DFT results

With RPBE on rescaled r2SCAN geometries, we obtain for a freestanding 1.82 nm thick membrane with (111) surface orientation, made of AlOs [Pm-3m] (21 atomic layers, both faces Al-terminated, 300 K, current along [1-21]) (remark: not checked against measurements) a Sharvin conductance per unit width with EF shifted by -0.2 eV of 20.8 G₀/nm, a Sharvin conductance per unit width with EF shifted by -0.1 eV of 19.9 G₀/nm, a Sharvin conductance per unit width with EF shifted by +0.1 eV of 18.5 G₀/nm and a Sharvin conductance per unit width with EF shifted by +0.2 eV of 16.8 G₀/nm.